Calculated properties

Formula; Space group; Case; Theory; Remark; Result
diamond cubic silicon; -; interstitial aluminum, at the energy minimum of the migration path; DFT (PBEsol); "a rival form or path lies close; the same calculation in r2SCAN missed its lab check"; elastic dipole P at charge +1, Fermi level at the valence band maximum, with P_ij = P δ_ij (positive for expansion of the host) 6.8 eV
face-centered cubic gold; -; interstitial fluorine, at the energy minimum of the migration path; DFT (PBEsol); this method missed its lab check; elastic dipole P, with P_ij = P δ_ij (positive for expansion of the host) 19.5 eV
rock-salt magnesium oxide; -; titanium dopant on a magnesium site, ground-state configuration in each charge state; r2SCAN meta-GGA; "the supercell may bias an open shell's anisotropy; not checked against measurements"; elastic dipole P at charge 0, with P_ij = P δ_ij (positive for expansion of the host) 3.9 eV
copper; Fm-3m, #225; gallium at a substitutional site; DFT (PBEsol); this method missed its lab check; elastic dipole P, with P_ij = P δ_ij (positive for expansion of the host) 3.0 eV
rock-salt titanium nitride; -; yttrium dopant on a titanium site; RPBE; not checked against measurements; elastic dipole P, with P_ij = P δ_ij (positive for expansion of the host) 16.0 eV
bcc niobium; -; manganese at a substitutional site; DFT (PBEsol); this method missed its lab check; elastic dipole P, with P_ij = P δ_ij (positive for expansion of the host) -8.4 eV
B2 nickel monoaluminide; Pm-3m, #221; gold dopant on an aluminum site; DFT (PBEsol); not checked against measurements; elastic dipole P, with P_ij = P δ_ij (positive for expansion of the host) 4.7 eV
molybdenum; Im-3m, #229; zirconium at a substitutional site; DFT (PBEsol); this method missed its lab check; elastic dipole P, with P_ij = P δ_ij (positive for expansion of the host) 7.7 eV
boron nitride; F-43m, #216; chromium dopant on a boron site, ground-state configuration in each charge state; DD-r²SCAN; not checked against measurements; elastic dipole P at charge +1, Fermi level at the valence band maximum, with P_ij = P δ_ij (positive for expansion of the host) 23.8 eV
rock-salt TiC; Fm-3m; Pd on Ti's site; r2SCAN meta-GGA; not checked against measurements; elastic dipole P, with P_ij = P δ_ij (positive for expansion of the host) 1.5 eV
fcc Ir; Fm-3m; Pt on Ir's site; r2SCAN meta-GGA; the same calculation in PBEsol missed its lab check; elastic dipole P, with P_ij = P δ_ij (positive for expansion of the host) 2.4 eV
rock-salt zirconium nitride; Fm-3m, #225; antimony dopant on a zirconium site; DFT (PBEsol); not checked against measurements; elastic dipole P, with P_ij = P δ_ij (positive for expansion of the host) 8.9 eV
cubic diamond (carbon); -; ruthenium at a substitutional site, ground-state configuration in each charge state; DD-r²SCAN; -; elastic dipole P at charge 0, with P_ij = P δ_ij (positive for expansion of the host) 35.7 eV
alpha-tungsten; -; silver at a substitutional site; DFT (PBEsol); this method missed its lab check; elastic dipole P, with P_ij = P δ_ij (positive for expansion of the host) 1.8 eV
zinc-blende AlAs; F-43m; As on Al's site, in its lowest form at each charge; r2SCAN meta-GGA; not checked against measurements; elastic dipole P at charge 0, with P_ij = P δ_ij (positive for expansion of the host) 4.3 eV
zinc-blende SiGe; F-43m; interstitial Zr, an ordered alloy, in the lowest form on its migration path; r2SCAN meta-GGA; not checked against measurements; elastic dipole P at charge +1, Fermi level at the valence band maximum, with P_ij = P δ_ij (positive for expansion of the host) 10.2 eV